{"formula": "Ru(0001), with a quarter layer of O in hcp hollows (2×2)", "case": "surface Ru atom (bonded to 9 Ru, and to Br of the adsorbate; 1.2 Å below the adsorbate-free surface's top heavy atom; one of 3 alike) beside intact adsorbed SiBr4, coverage 0.99 per nm²", "xc": "r2SCAN+rVV10", "remark": "at best metastable, as a reacted form is lower", "smallest bonded Ru–Ru distance [angstrom]": 2.59, "upper end of the Ru–Ru bond-length range [angstrom]": 2.74, "length of the Ru-Br bond to the adsorbed species [angstrom]": 2.78}